{"compound": "Cr3Ta3C4", "space_group": "P-3m1", "system": "at 5 GPa", "method": "DFT-PBEsol", "atomic volume [A^3/atom]": 11.1}